First-principles data

Nb6WIn [Pm-3]; r2SCAN meta-GGA; elastic constant (C11): 318 GPa; elastic constant (C12): 120 GPa; elastic constant (C44): 61.9 GPa
RuNiTi₂ [No. 123]; r2SCAN meta-GGA; volume: 14 Å³/atom
GaMnCa₂S₅ [No. 36]; r2SCAN meta-GGA; gap slope with pressure: -56.3 meV/GPa; calculated gap slope with log volume: 2.81 eV; calculated least direct gap slope with log volume: 2.76 eV; log moment slope with log volume: 0.23; hydrostatic bulk modulus: 50.0 GPa
Ga₂YLa [No. 225]; r2SCAN meta-GGA; mean Bader charge (La): 1.16 e; mean Bader charge (Y): 1.48 e; mean Bader charge (Ga): -1.32 e